DFT results

An H atom (neighbours In at 1.81 Å (which has 3 O), In at 2.21 Å (5 O); nearest O at 2.70 and 2.77 Å) at an O vacancy holding one H (charge +1; as H on metal; the missing O was bonded to 3 In and 1 Zn; nearest metals In at 2.1 Å, In at 2.3 Å, In at 2.4 Å, Zn at 2.4 Å and Zn at 3.0 Å) in amorphous InGaZnO4 was studied in HSE06 on r2SCAN geometries (remark: such values missed their lab check, which had only other elements; a learned potential made the glass), where its quadrupole coupling C_Q of ²H equals 0.050 MHz and its field-gradient asymmetry η equals 0.16. An H atom (of a hydroxyl; nearest O at 1.012 and 1.53 Å; its O has Zn at 1.98 Å (which has 4 O), In at 2.17 Å (4 O), In at 2.21 Å (6 O)) at interstitial H (charge -1; as a hydroxyl; nearest metals Zn at 2.4 Å, Ga at 2.5 Å, In at 2.7 Å, In at 2.7 Å and In at 2.7 Å) in amorphous indium gallium zinc oxide with an atomic ratio of In:Ga:Zn = 2:1:3 was studied in HSE06 on r2SCAN geometries (remark: such values missed their lab check, which had only other elements; a learned potential made the glass; metals trap two of the electrons, and in HSE06 such forms are almost never as stable as charge +1; includes a lasting rearrangement of the glass), where its quadrupole coupling C_Q of ²H equals 0.162 MHz and its field-gradient asymmetry η equals 0.04. Within r2SCAN, an H atom (neighbours Ga at 1.74 Å (which has 4 O), Ga at 1.76 Å (4 O); nearest O at 2.35 and 2.40 Å) at interstitial H (charge -1; as H on metal; nearest metals Ga at 1.7 Å, Ga at 1.8 Å, In at 2.7 Å, Zn at 3.0 Å and Ga at 3.3 Å) in amorphous indium gallium zinc oxide with an atomic ratio of In:Ga:Zn = 2:1:2 (remark: such values missed their lab check, which had only other elements; a learned potential made the glass; usually not the lowest form at this charge) is found to have a quadrupole coupling C_Q of ²H of -0.045 MHz and a field-gradient asymmetry η of 0.84. An H atom (neighbours In at 1.80 Å (which has 5 O), In at 1.83 Å (5 O); nearest O at 2.60 and 2.64 Å) at interstitial H (charge -1; as H on metal; nearest metals In at 1.8 Å, In at 1.8 Å, In at 3.2 Å, In at 3.3 Å and In at 3.5 Å) in amorphous indium gallium zinc oxide with an atomic ratio of In:Ga:Zn = 10:1:1 was studied in r2SCAN (remark: such values missed their lab check, which had only other elements; a learned potential made the glass; usually not the lowest form at this charge; includes a lasting rearrangement of the glass), where its quadrupole coupling C_Q of ²H equals 0.095 MHz and its field-gradient asymmetry η equals 0.04. Within LAK on r2SCAN geometries, an H atom (neighbours Ga at 1.64 Å (which has 3 O), Zn at 1.71 Å (3 O); nearest O at 2.72 and 2.73 Å) at an O vacancy holding two H (charge 0; as two H on metals; the missing O was bonded to 2 Ga and 1 Zn; nearest metals Ga at 1.7 Å, Zn at 2.0 Å, Ga at 2.0 Å, Ga at 3.1 Å and In at 3.4 Å) in amorphous indium gallium zinc oxide with an atomic ratio of In:Ga:Zn = 1:3:2 (remark: such values missed their lab check, which had only other elements; a learned potential made the glass) is found to have a quadrupole coupling C_Q of ²H of 0.101 MHz and a field-gradient asymmetry η of 0.01. Within r2SCAN, an H atom (neighbours Ga at 1.52 Å (which has 4 O); nearest O at 2.38 and 2.53 Å) at an O vacancy holding two H (charge 0; as two H on metals; the missing O was bonded to 3 Ga; nearest metals Ga at 1.8 Å, Ga at 1.8 Å, Ga at 2.5 Å, Ga at 3.1 Å and Ga at 3.5 Å) in amorphous Ga2O3 (remark: such values missed their lab check, which had only other elements; a learned potential made the glass) is found to have a quadrupole coupling C_Q of ²H of 0.083 MHz and a field-gradient asymmetry η of 0.06. An H atom (neighbours Zn at 1.75 Å (which has 3 O), In at 1.93 Å (5 O); nearest O at 2.81 and 2.90 Å) at an O vacancy holding one H (charge +1; as H on metal; the missing O was bonded to 1 In and 2 Zn; nearest metals Zn at 1.8 Å, In at 2.0 Å, Zn at 3.0 Å, Zn at 3.1 Å and Ga at 3.1 Å) in amorphous In-Ga-Zn oxide (In:Ga:Zn = 1:1:4) was studied in HSE06 on r2SCAN geometries (remark: such values missed their lab check, which had only other elements; a learned potential made the glass), where its quadrupole coupling C_Q of ²H equals 0.063 MHz and its field-gradient asymmetry η equals 0.11. Within LAK on r2SCAN geometries, an H atom (of a hydroxyl; nearest O at 0.976 and 2.08 Å; its O has Zn at 2.08 Å (which has 5 O), In at 2.27 Å (6 O), In at 2.31 Å (4 O)) at interstitial H (charge -1; as a hydroxyl; nearest metals Zn at 2.3 Å, In at 2.4 Å, In at 2.7 Å, In at 2.8 Å and In at 3.0 Å) in amorphous indium gallium zinc oxide with an atomic ratio of In:Ga:Zn = 3:1:2 (remark: such values missed their lab check, which had only other elements; a learned potential made the glass; metals trap two of the electrons, and in HSE06 such forms are almost never as stable as charge +1; includes a lasting rearrangement of the glass) is found to have a quadrupole coupling C_Q of ²H of 0.267 MHz and a field-gradient asymmetry η of 0.04. An H atom (of a hydroxyl; nearest O at 0.993 and 1.65 Å; its O has In at 2.20 Å (which has 4 O), In at 2.50 Å (6 O), In at 2.52 Å (6 O)) at interstitial H (charge -1; as a hydroxyl; nearest metals In at 2.3 Å, In at 2.6 Å, In at 2.7 Å, In at 2.8 Å and In at 3.0 Å) in amorphous In$_2$O$_3$ was studied in LAK on r2SCAN geometries (remark: such values missed their lab check, which had only other elements; a learned potential made the glass; it may ionize in a larger cell; metals trap two of the electrons, and in HSE06 such forms are almost never as stable as charge +1; includes a lasting rearrangement of the glass), where its quadrupole coupling C_Q of ²H equals 0.208 MHz and its field-gradient asymmetry η equals 0.12. An H atom (neighbours Zn at 1.66 Å (which has 3 O), Zn at 1.88 Å (4 O); nearest O at 2.56 and 2.57 Å) at interstitial H (charge -1; as H on metal; nearest metals Zn at 1.7 Å, Zn at 1.9 Å, Zn at 2.3 Å, Zn at 2.8 Å and Zn at 3.0 Å) in amorphous Ga-Zn oxide (Ga:Zn = 1:1) was studied in LAK on r2SCAN geometries (remark: such values missed their lab check, which had only other elements; a learned potential made the glass; usually not the lowest form at this charge; includes a lasting rearrangement of the glass), where its quadrupole coupling C_Q of ²H equals -0.035 MHz and its field-gradient asymmetry η equals 0.88. An H atom (neighbours In at 1.89 Å (which has 5 O), In at 2.00 Å (5 O), In at 2.18 Å (5 O); nearest O at 2.51 and 2.53 Å) at interstitial H (charge -1; as H on metal; nearest metals In at 1.9 Å, In at 2.0 Å, In at 2.2 Å, Zn at 2.9 Å and In at 3.5 Å) in amorphous indium gallium zinc oxide with an atomic ratio of In:Ga:Zn = 5:1:6 was studied in HSE06 on r2SCAN geometries (remark: such values missed their lab check, which had only other elements; a learned potential made the glass; usually not the lowest form at this charge; includes a lasting rearrangement of the glass), where its quadrupole coupling C_Q of ²H equals 0.050 MHz and its field-gradient asymmetry η equals 0.65. Within HSE06 on r2SCAN geometries, an H atom (neighbours In at 1.85 Å (which has 5 O), In at 1.91 Å (5 O); nearest O at 2.56 and 2.64 Å) at interstitial H (charge -1; as H on metal; nearest metals In at 1.8 Å, In at 1.9 Å, Zn at 3.1 Å, In at 3.3 Å and Ga at 3.3 Å) in amorphous indium gallium zinc oxide with an atomic ratio of In:Ga:Zn = 4:1:1 (remark: such values missed their lab check, which had only other elements; a learned potential made the glass; usually not the lowest form at this charge) is found to have a quadrupole coupling C_Q of ²H of 0.076 MHz and a field-gradient asymmetry η of 0.05. Within LAK on r2SCAN geometries, an H atom (neighbours In at 1.83 Å (which has 3 O), In at 2.02 Å (5 O); nearest O at 2.70 and 2.71 Å) at an O vacancy holding one H (charge -1; as H on metal; the missing O was bonded to 2 In and 2 Zn; nearest metals In at 2.1 Å, Zn at 2.2 Å, Zn at 2.3 Å, In at 2.4 Å and In at 2.8 Å) in amorphous indium gallium zinc oxide with an atomic ratio of In:Ga:Zn = 4:2:3 (remark: such values missed their lab check, which had only other elements; a learned potential made the glass; it may ionize in a larger cell; metals trap two of the electrons, and in HSE06 such forms are almost never as stable as charge +1) is found to have a quadrupole coupling C_Q of ²H of 0.050 MHz and a field-gradient asymmetry η of 0.54. An H atom (neighbours In at 1.89 Å (which has 5 O), In at 2.04 Å (5 O); nearest O at 2.52 and 2.67 Å) at interstitial H (charge -1; as H on metal; nearest metals In at 1.9 Å, In at 2.0 Å, Ga at 2.8 Å, Ga at 3.2 Å and In at 3.4 Å) in amorphous InGaO_x (In/Ga = 3/1) was studied in LAK on r2SCAN geometries (remark: such values missed their lab check, which had only other elements; a learned potential made the glass; usually not the lowest form at this charge), where its quadrupole coupling C_Q of ²H equals 0.063 MHz and its field-gradient asymmetry η equals 0.07. Within LAK on r2SCAN geometries, an H atom (neighbours In at 1.73 Å (which has 4 O), Zn at 2.00 Å (4 O); nearest O at 2.34 and 2.64 Å) at an O vacancy holding two H (charge 0; as two H on metals; the missing O was bonded to 3 In and 1 Zn; nearest metals In at 2.1 Å, Zn at 2.3 Å, In at 2.5 Å, In at 2.6 Å and Zn at 3.4 Å) in amorphous indium gallium zinc oxide with an atomic ratio of In:Ga:Zn = 1:1:2 (remark: such values missed their lab check, which had only other elements; a learned potential made the glass; includes a lasting rearrangement of the glass) is found to have a quadrupole coupling C_Q of ²H of 0.059 MHz and a field-gradient asymmetry η of 0.26. Within r2SCAN, an H atom (neighbours Zn at 1.61 Å (which has 3 O), Zn at 1.70 Å (3 O); nearest O at 2.33 and 2.42 Å) at interstitial H (charge -1; as H on metal; nearest metals Zn at 1.6 Å, Zn at 1.7 Å, Zn at 2.7 Å, Zn at 2.8 Å and In at 2.8 Å) in amorphous InZnO_x (In/Zn = 1/5) (remark: such values missed their lab check, which had only other elements; a learned potential made the glass; usually not the lowest form at this charge) is found to have a quadrupole coupling C_Q of ²H of 0.050 MHz and a field-gradient asymmetry η of 0.79. An H atom (of a hydroxyl; nearest O at 1.020 and 1.53 Å; its O has Zn at 2.00 Å (which has 4 O), In at 2.17 Å (6 O), In at 2.24 Å (6 O)) at interstitial H (charge +1; as a hydroxyl; nearest metals Zn at 2.3 Å, Zn at 2.4 Å, In at 2.4 Å, Zn at 2.4 Å and In at 2.8 Å) in amorphous In-Zn oxide (In:Zn = 1:2) was studied in HSE06 on r2SCAN geometries (remark: such values missed their lab check, which had only other elements; a learned potential made the glass), where its quadrupole coupling C_Q of ²H equals 0.147 MHz and its field-gradient asymmetry η equals 0.05. An H atom (neighbours In at 1.89 Å (which has 5 O), In at 1.93 Å (5 O), In at 2.31 Å (5 O); nearest O at 2.53 and 2.57 Å) at an O vacancy holding one H (charge +1; as H on metal; the missing O was bonded to 3 In and 1 Zn; nearest metals Zn at 1.6 Å, In at 2.1 Å, In at 2.6 Å, Zn at 3.0 Å and In at 3.0 Å) in amorphous indium gallium zinc oxide with an atomic ratio of In:Ga:Zn = 5:1:3 was studied in r2SCAN (remark: such values missed their lab check, which had only other elements; a learned potential made the glass), where its quadrupole coupling C_Q of ²H equals 0.038 MHz and its field-gradient asymmetry η equals 0.51.